compound, symmetry, case, theory, remark, result
Sr2MgAg, R3m, -, LDA, -, energy of formation -0.11 eV/atom
orthorhombic IrPdO4, "Cmmm, orthorhombic", "+2.25% biaxial strain in the (001) plane, other dimensions held", r²SCAN, -, net moment 0.21 μB/atom
tetragonal CsK4CuO2S, "P4/mmm, tetragonal", -, r²SCAN, -, lowest optical phonon at the zone centre (negative if imaginary) 46.40 cm⁻¹
NaCl-type tin(II) selenide, -, "-4.5% uniaxial strain along [111], other dimensions held", PBEsol, without LO-TO splitting, top optical phonon 80 cm-1